At the LDA level, ordered WSe$_{0.5}$Te$_{1.5}$ (P$\bar{6}$m2, hexagonal) (P3m1 atomic arrangement with 15% mixed pairs) shows an electron band mass of 0.45 m_0. At the LDA level, AlGaInN$_3$ (P3m1, trigonal) (-2.25% (0001) biaxial strain) shows an electron band mass of 0.14 m_0. At the rSCAN level, AlGaPAs (Pmm2, orthorhombic) (-0.8% strain applied along the [010] axis) shows an electron band mass of 0.33 m_0. At the GGA-PBEsol level, germanium(IV) oxide (Ima2, orthorhombic) shows an electron band mass of 0.51 m_0. At the MS2 level, an isolated sheet of indium(II) selenide (in-plane ε$_{xx}$ = ε$_{yy}$ = +0.75%) shows an electron band mass of 0.20 m_0. According to LDA, an isolated sheet of BaSb$_2$Te$_4$ has an electron band mass of 0.11 m_0. At the r²SCAN level, cadmium metaarsenate (P$\bar{3}$1m, trigonal) shows an electron band mass of 0.28 m_0. At the LDA level, AlBaSiH (P3m1, trigonal) (-0.5% (0001) biaxial strain) shows an electron band mass of 0.25 m_0. At the r²SCAN level, PbZrBa$_2$O$_6$ (Fm$\bar{3}$m, cubic) (-1.5% (111) biaxial strain) shows an electron band mass of 0.38 m_0. According to r2SCAN+rVV10, In2ClI (Amm2) has an electron band mass of 0.26 m_0. At the GGA-PBEsol level, Cu2InAlO4 (P-3m1) shows an electron band mass of 0.53 m_0. At the r²SCAN level, SnHfO$_4$ (Pmma, orthorhombic) (-1.5% (100) biaxial strain) shows an electron band mass of 0.75 m_0. According to GGA-PBEsol, ZnCa$_2$H$_6$ (I4/mmm, tetragonal) has an electron band mass of 0.45 m_0. At the r²SCAN level, ordered Ge$_{2.5}$Sn$_{0.5}$N$_4$ (I$\bar{4}$, tetragonal) shows an electron band mass of 0.21 m_0. According to r²SCAN, Mg3ZnSe4 (P3m1) has an electron band mass of 0.19 m_0. According to GLLB-SC, InAlSe2 (Cm) (+2% uniaxial strain along [100]) (remark: doubtful) has an electron band mass of 0.33 m_0. At the GGA-PBE level, Ge2SiN4 (Cc) (+1.2% shear strain between [100] and [010]) shows an electron band mass of 0.29 m_0. At the GGA-PBE level, thortveitite-type indium digermanate (C2/m, monoclinic) (under +3.6% shear between [100] and [010]) shows an electron band mass of 0.24 m_0. At the LDA level, rhombohedral AlBiO$_3$ (R3c, rhombohedral) (-0.75% (0001) biaxial strain) shows an electron band mass of 0.36 m_0. According to GGA-PBEsol, ZrHfSr$_2$O$_6$ (P4/mmm, tetragonal) has an electron band mass of 0.49 m_0. According to PBE+D3(BJ), palladous bromide (C2/c, monoclinic) has an electron band mass of 0.59 m_0. At the r2SCAN+rVV10 level, ordered W$_{0.25}$Mo$_{0.75}$S$_2$ (Pmm2, orthorhombic) (remark: doubtful) shows an electron band mass of 0.70 m_0. According to GGA-PBE, PbZn3Se2Te2 (Pm) has an electron band mass of 0.35 m_0. According to LDA, ordered Ca$_3$P$_{0.5}$As$_{1.5}$ (R$\bar{3}$m, rhombohedral) has an electron band mass of 0.57 m_0. According to GGA-PBE, HfGeSiO$_6$ (P2, monoclinic) (remark: doubtful) has an electron band mass of 0.69 m_0. According to PBEsol+D3, CsCl-type caesium bromide (Pm$\bar{3}$m, cubic) (at 2 GPa) has an electron band mass of 0.48 m_0. At the r²SCAN level, HgLi$_2$SiTe$_4$ (I$\bar{4}$2m, tetragonal) shows an electron band mass of 0.15 m_0. At the LAK level, NbTlS$_3$ (Pnma, orthorhombic) shows an electron band mass of 0.83 m_0. According to r2SCAN+D3(BJ), GaB$_3$N$_2$As$_2$ (Imm2, orthorhombic) has an electron band mass of 0.61 m_0. At the PBE+D3(BJ) level, ordered In$_{0.75}$Ga$_{0.25}$Se (Pm, monoclinic) (-3.6% strain applied along the [100] axis) shows an electron band mass of 0.09 m_0. At the GFN1-xTB (tight binding) level, GeSi$_2$N$_4$ (Pm, monoclinic) (-3% [001] uniaxial strain, lateral dimensions fixed) (remark: doubtful) shows an electron band mass of 1.34 m_0. According to GGA-PBEsol, ilmenite-type MnGeO3 (R-3) (-1% uniaxial strain along [0001]) has an electron band mass of 0.31 m_0.